{"compound": "AlAs", "space_group": "F-43m", "system": "Be on Al's site at the Al core of the 30° Shockley partial, Burgers vector 1/6⟨112⟩, line along ⟨110⟩, glide plane (111), core structure: glide set, with its core atoms paired along the line, one defect per 16.1 Å of line", "method": "r2SCAN", "shortest bond length of Be at the dislocation core in the +1 charge state [Å]": 2.19, "net atomic charge of Be at the dislocation core from Löwdin population analysis, charge state +1 [e]": 1.35, "separation between the most favourable binding site and the centre of the dislocation core in charge state +1 [Å]": 0.6, "excess Voronoi volume of its most stable site in the clean dislocation core, for charge state +1 [%]": 1.9}
{"compound": "α-Al₂O₃", "space_group": "R3̄c", "system": "copper-gallium pair (Cuᵢ–Ga_Al), charge 0, spin 1/2, about C3 symmetry, nucleus: Al with 6 O at 1.85 to 2.00 Å, 2.79 Å from the atom with the most spin, mean of 3 alike", "method": "HSE06", "remark": "this charge is never the stable one; the isotropic part lacks core polarization", "²⁷Al Fermi contact coupling A_iso [MHz]": -2.53, "²⁷Al anisotropic hyperfine constant b (A∥ = a + 2b) [MHz]": 0.45}
{"compound": "non-crystalline La₂Si₂O₇", "system": "reaction La-O + H2 → La-H + H-O of one molecule with one La-O bond, one representative scissile bond (2.43 Å), attacked La centre bound to 8 O, leaving-group O bound to 1 Si and 2 La at 108° and 157° to the scissile bond", "method": "rev-vdW-DF2 on r2SCAN+rVV10 geometries", "remark": "not checked against measurements; a learned potential made the glass; the search is unsure in glasses with a metal", "E(pre-reaction complex) − E(empty glass) − E(free molecule) [eV]": 0.32}
{"compound": "RhSi", "space_group": "Pnma", "system": "interstitial lithium (Liᵢ) diffusion, cell setting with b < a < c", "method": "r2SCAN", "q_Bader(Li) at the transition state [e]": 0.83, "magnetic moment of Li at the transition state [μB]": 0, "relaxation volume ΔV_rel at the transition state [Å3]": 12.6, "shortest Li-Si interatomic distance at the saddle point [Å]": 2.25, "shortest Li-Rh interatomic distance at the saddle point [Å]": 2.30}
{"compound": "monoclinic HfO2", "space_group": "P21/c", "system": "La on Hf's site next to interstitial Cu, charge +2, atom: Cu with 4 O at 1.80 to 1.83 Å and 2 Hf at 2.58 to 2.61 Å, part of the defect", "method": "r2SCAN", "Cu Bader charge q (ground state) [e]": 1.13}
{"compound": "La replacing Hf near the interface of an amorphous HfO₂ layer on amorphous InGaZn₄O₇", "system": "layer: amorphous HfO₂, distance from interface 1: 0.8 Å, bonded atoms: 5 O", "method": "HISS", "remark": "one site in one model; shallow levels aren't counted", "equilibrium charge state for EF = E_VBM of a-InGaZn₄O₇ [e]": 1, "thermodynamically stable charge state for EF at the a-InGaZn₄O₇ CBM [e]": -1}
{"compound": "Hf replacing In near the interface of an amorphous HfO₂ layer on amorphous In₂O₃", "system": "layer: amorphous In₂O₃, distance from interface 1: 4.1 Å, bonded atoms: 6 O", "method": "r2SCAN", "remark": "one site in one model; shallow levels aren't counted", "stable charge state across the a-In₂O₃ band gap [e]": 1}
{"compound": "β-ZrF₄(100) with one extra ZrF₄ unit", "system": "reaction Zr* + F* + iPrOH(g) → Zr(OiPr)* + HF(g) at the added Zr atom (originally bonded to 6 F), cell area 1.54 nm²", "method": "RPBE//r2SCAN+rVV10", "remark": "not checked against measurements", "reaction energy of the ligand's uptake [eV]": 0.85}
{"compound": "amorphous Ga-Zn oxide (Ga:Zn = 2:1)", "system": "O atom (bonded to 3 Ga; 3.22 Å from the defect) at an O vacancy with two H 3.4 and 5.8 Å away (charge +2; as one H on metal and a hydroxyl; the missing O was bonded to 2 Ga and 1 Zn; the metals nearest to the vacant site are Ga at 1.7 Å, Ga at 2.0 Å, Zn at 2.2 Å, Ga at 3.3 Å and Zn at 3.4 Å)", "method": "r2SCAN", "remark": "not checked against measurements; a learned potential made the glass; includes a lasting rearrangement of the glass; without the cell's charged background, about 0.2 eV higher per unit of positive charge; with the core hole its sign may differ", "initial-state O 1s core-level shift (CLS) from the mean O binding energy in the defect-free film [eV]": 0.63, "initial-state ΔBE(O 1s) vs. the same atom without the defect [eV]": 0.01}
{"compound": "single Mo adatom at a close-packed step of Ag(100)", "method": "r2SCAN+rVV10", "remark": "the adatom is metastable, as it's lower once it enters or rearranges the surface", "nearest-neighbor Ag distance at the step foot [Å]": 2.85, "Bader atomic charge at the step foot [e]": 0.42, "magnitude of the Hirshfeld spin moment at the step's foot [μB]": 4.28}
{"compound": "low-cristobalite SiO₂ (101) facet terminated by single silanols at 4.9/nm²", "system": "C atom (bonded to 2 H, O and C; one of 4 alike) of intact adsorbed Zr(OEt)4, adsorbate coverage of 0.61 per nm²", "method": "HSE06 ΔSCF on r2SCAN+rVV10 geometries", "remark": "not checked against measurements", "core-level C 1s binding-energy shift (relative to C bonded to 2 H, O and C in gaseous Zr(OEt)4) [eV]": -0.03}
{"compound": "NiSi", "space_group": "Pnma", "system": "interstitial bromine (Brᵢ) diffusion, Br on the Si site with that atom kicked out in the ground state, along the fastest diffusion direction, [010], at 1 bar Br₂, assuming a dilute solution and no compound formation", "method": "r2SCAN+rVV10 + harmonic transition-state theory on rescaled r2SCAN geometries and vibrations", "remark": "not checked against measurements; the small cell strains the interstitial, raising its energy; the small cell strains the saddle, raising its energy; one saddle of the network is mostly a move of host atoms, with an assumed prefactor; reaching this path from the most stable site may cost more", "log₁₀[Φ/(atoms m⁻¹ s⁻¹)] at 100 °C": -82.8, "log₁₀[Φ/(atoms m⁻¹ s⁻¹)] at 400 °C": -38.3, "log₁₀[Φ/(atoms m⁻¹ s⁻¹)] at 800 °C": -17.6}
{"compound": "amorphous 5:1:6 indium-gallium-zinc oxide", "system": "Zn atom (bonded to 4 O at 1.96 to 2.06 Å), defect-free, melt-quenched sample 6", "method": "HSE06 on r2SCAN geometries", "remark": "such values missed their lab check; a learned potential made the glass", "C_Q(⁶⁷Zn) [MHz]": 21.1}
{"compound": "zinc-blende InP", "space_group": "F-43m", "system": "Ta on In's site, net spin 1 μB at charge +1 and 2 μB at charge 0", "method": "HISS", "remark": "this method missed its lab check", "(+/0) CTL above the VBM [eV]": 1.03, "(+/0) CTL below the CBM [eV]": 0.70}
{"compound": "β-Ga₂O₃", "space_group": "C2/m", "system": "vacancy-sulfur pair (V_O–S_O), O sites with 3 Ga ligands, mean bond length 1.91 Å, and 3 Ga ligands, mean bond length 1.87 Å, net spin moment 1 μB when the charge is +1 and 0 μB when it is 0, metastable geometry at charge +1", "method": "HISS", "remark": "one charge is never the lowest (negative U); the host also self-traps holes; such values missed their lab check", "PL FWHM (0 K, hole capture, initial charge 0) [eV]": 0.49}
{"compound": "Ni₂Al₃", "space_group": "P3̄m1", "system": "iron diffusion by exchange with a vacancy, replacing nickel, with a nickel-site vacancy as its partner", "method": "optB86b-vdW on r2SCAN geometries", "magnetic moment of Fe at the transition state [μB]": 0}
{"compound": "the reaction SiH3CH3* → CH3* + SiH3* on Si-terminated Mo3Si(110) precovered with 7.4 CH3 per nm²", "system": "1.35 nm² cell", "method": "harmonic transition-state theory on r2SCAN+rVV10//rev-vdW-DF2", "remark": "the same calculation in rev-vdW-DF2 missed its lab check on clean surfaces' barriers; the layer has a lower arrangement that the search missed; the layer rearranges into a higher form than its reference, and a lower one may exist", "log10(reaction probability per collision from the gas) at 300 °C, site blocking by the layer ignored": -8.9}
{"compound": "SnS₂-supported HfSSe layer (Se-Hf-S upward) in AbC CaB registry", "system": "registry given bottom first, anions in caps, strained to a shared lattice constant a", "method": "r2SCAN+rVV10", "remark": "not checked against measurements", "relative energy with respect to AbC AbC stacking [meV per unit cell]": 77.03, "d_int (distance between the layers' facing atomic planes) [Å]": 3.748, "potential step (top vacuum minus bottom vacuum) [mV]": -31.8}
{"compound": "gaseous PO2Cl", "system": "name: chlorodioxophosphorus", "method": "binary-encounter-Bethe (BEB) theory on G0W0 levels//ωB97X-D3(BJ)", "remark": "not checked against measurements", "electron-impact TICS at 15 eV [Å²]": 0.393, "electron-impact TICS at 20 eV [Å²]": 2.07, "electron-impact TICS at 30 eV [Å²]": 4.82, "electron-impact TICS at 50 eV [Å²]": 7.46, "electron-impact TICS at 70 eV [Å²]": 8.26, "electron-impact TICS at 100 eV [Å²]": 8.32}
{"compound": "rhombohedral BaTiO3", "space_group": "R3m", "system": "Mo on Ba's site", "method": "DD-RSH-CAM", "remark": "less sure for a partly filled d or f shell; a charge may not be stable", "(3+/2+) CTL above the VBM [eV]": 2.95, "(3+/2+) CTL below the CBM [eV]": 2.24}
{"compound": "Al₂O₃/Al₀.₂₅Ga₀.₇₅N(0001) stack", "system": "Al atom (bonded to 3 O at 1.79 to 2.00 Å and 1 N at 1.89 Å; 2.2 Å from the defect's centre; 1.1 Å into the amorphous Al2O3 from the interface at the N face (000-1) of Al0.25Ga0.75N) at an O vacancy (charge +2; 1.7 Å into the amorphous Al2O3 from the interface at the N face (000-1) of Al0.25Ga0.75N) in a stack", "method": "HSE06 ΔSCF", "remark": "atoms' shifts narrowly missed their lab check; one small model of the interface; the glass has partly ordered; includes a wider rearrangement of the stack; the frozen core made Al's shifts 12% off in test molecules", "Al 2p chemical shift relative to the same atom in the absence of the defect [eV]": 1.64}
{"compound": "a shorted capacitor of polar (Pca21) Hf0.5Zr0.5O2 (001) on Ti-ended TiN(111) and under Au(111)", "system": "8 cation planes thick, ordered alloy, rock-salt TiN and fcc Au strained to fit the film, abrupt single-domain model, polarization counted from cubic fluorite, polarized away from the top interface", "method": "TASK on r2SCAN+rVV10 geometries", "remark": "the same calculation in HSE06 missed its lab check; the film became distorted at an interface", "electron Schottky barrier height with polarization pointing away from the interface [eV]": 2.71, "electron barrier height for polarization directed toward the interface [eV]": 0.56, "hole injection barrier at the electrode from which the polarization points away [eV]": 2.65, "depth of the valence-band maximum below the electrode Fermi level (P toward the interface) [eV]": 4.79}
{"compound": "the second intermediate in the aqueous cleavage of the Zr-O bond of Zr(OSiH3)2(OH)-OSiH3 (a cluster model of a silicate of Zr) by H2O2 (keeping its O-O bond)", "system": "3 further explicit waters, etchant at 1 mol/L, a path on which the metal first binds the new group; at this point: with the bond whole and a new group other than water on the metal", "method": "ωB97M-V/SMD//B3LYP-D4", "Zr(central)–O(leaving) Wiberg index": 0.72, "IAO charge on the central Zr atom [e]": 1.72, "IAO-derived partial atomic charge on the O being displaced [e]": -0.94}
{"compound": "otherwise H-terminated Ge(001)-(2×1)", "system": "reaction GeH3CH3(g) → GeH2CH3* + H* (dissociative adsorption) at the two atoms of one dimer (bare Ge and bare Ge), surface supercell of 2.56 nm²", "method": "r2SCAN+rVV10", "change in activation energy on including ZPE, with the adsorbed state as the initial state [eV]": -0.04, "change in the transition-state energy on including ZPE, versus separated reactants [eV]": -0.03, "change in zero-point energy on adsorption, before reaction [eV]": 0.01, "ΔZPE of reaction (separated reactants → product) [eV]": 0.02}
{"compound": "first intermediate of Si-Ge bond cleavage in the SiGe cluster model Si(OH)₃-GeH₃ by HF in the presence of H₃O⁺ in aqueous solution", "system": "3 further explicit waters, etchant at 1 mol/L, its parts already together, associative path; at this point: adduct", "method": "B3LYP-D4/C-PCM", "Si-Ge bond distance (bond to the leaving group) [Å]": 2.395, "length of the new Si-F bond [Å]": 1.738, "angle θ between the newly formed bond and the bond to the leaving group (LG) [deg]": 89}
{"compound": "Ta-N bond cleavage of TaO(OH)₂-NHTaO(OH)₂ by aqueous HO₂⁻ with retention of its O-O bond, as a cluster model of the oxidised surface of a nitride of Ta", "system": "3 additional explicit H₂O, etchant at 1 mol L⁻¹, path starting with binding of the new group at the metal center", "method": "r2SCAN-D4/SMD//B3LYP-D4", "remark": "this method missed its lab check; the change with temperature is unreliable; the metal has fewer neighbors than in many solids, so may react far more easily than its film; the metal may hold too few waters; ωB97M-V's barriers on metals are below measured ones; forms with a further bridge, which can be much lower, were left out", "log10 k (Eyring, per bond, k in s⁻¹, 80 °C, 1 M etchant)": 4.0}
{"compound": "bare (110)-oriented Mo", "system": "band of the symmetric C-H stretch of CH3 bonded to Al (one mode per cell) at the reacting site after the step AlHMe2 → AlMe2* + H*, simulation cell of 1.1 nm²", "method": "rev-vdW-DF2", "remark": "not checked against measurements; the product may have lower forms", "integrated IR absorption intensity per cell, polarised along the surface normal [km/mol]": 6.6}
{"compound": "orthorhombic Hf0.5Zr0.5O2 between TiN(111) electrodes with 5.6 more O per nm²", "system": "added N atom (bonded to 3 Ti at 2.08 to 2.26 Å and 2 Hf at 2.09 to 2.25 Å; 1.5 Å outside the electrode's outer plane that the polarization points towards) at N on O's site (1.5 Å outside the electrode's outer plane that the polarization points towards) in a stack", "method": "PBEsol ΔSCF on r2SCAN geometries", "remark": "atoms' shifts narrowly missed their lab check; one small model of the interface; the oxide has a head-to-head domain wall", "Fermi-level-referenced N 1s binding energy (calibrated with one measured line) [eV]": 397.43, "N 1s XPS peak shift on the binding-energy scale, measured from the mean position inside the defect-free electrode [eV]": 0.19, "ΔE_init(N 1s) relative to the mean binding energy inside the electrode of the defect-free cell [eV]": -0.05, "ΔEB(N 1s), final-state component, with zero at the mean line inside the electrode of the defect-free stack [eV]": 0.24}
{"compound": "α-Ga2O3 (R-3c) with F on 2.08% of the O sites (1.3×10²¹ cm⁻³)", "system": "periodic array of neutral dopants, at the undoped r2SCAN lattice, site symmetry 2", "method": "r2SCAN", "remark": "not checked against measurements", "mean bond distance between the fluorine atom and its first neighbours [Å]": 2.151, "min. NN distance of F [Å]": 2.022, "d_max(F–NN) [Å]": 2.281, "off-centre displacement of fluorine [Å]": 0.13, "mean nearest-neighbour distance at the substitution site in the pristine host [Å]": 1.999}
{"compound": "C", "space_group": "Fd-3m", "system": "Nb on C's site, charge 0, spin 1/2, about D2d symmetry, nucleus: C with 4 C at 1.54 to 1.56 Å, 2.95 Å from the atom with the most spin, mean of 8 alike", "method": "HSE06", "¹³C hyperfine A-tensor eigenvalue closest to zero [MHz]": 1.52, "A(¹³C) principal value (second largest in magnitude) [MHz]": 1.71, "¹³C hyperfine principal value Azz (largest in magnitude) [MHz]": 3.69, "core-polarization correction to the ¹³C Fermi-contact hyperfine coupling [MHz]": 0.17}
{"compound": "gaseous WH2Cl2", "system": "name: dichlorodihydridotungsten", "method": "binary-encounter-Bethe (BEB) theory on G0W0 levels//ωB97X-D3(BJ)", "remark": "not checked against measurements", "electron-impact TICS at 10 eV [Å²]": 0.195, "electron-impact TICS at 12 eV [Å²]": 0.500, "electron-impact TICS at 15 eV [Å²]": 2.25, "electron-impact TICS at 20 eV [Å²]": 5.67, "electron-impact TICS at 30 eV [Å²]": 9.82, "electron-impact TICS at 50 eV [Å²]": 12.7}
{"compound": "Nb(110) (clean surface)", "system": "ordered monolayer of the carboxylic acid C13H26O2 (R-COOH → RCOO* + ½ H2, R = dodecyl), 3.72 molecules/nm², 2 per cell", "method": "r2SCAN+rVV10 on rev-vdW-DF2 geometries", "remark": "not checked against measurements; a carboxylate has bent over, and binds through its carbon too", "SAM formation energy per molecule vs the unfunctionalized surface and gas-phase precursor (negative if exothermic) [eV]": -4.51}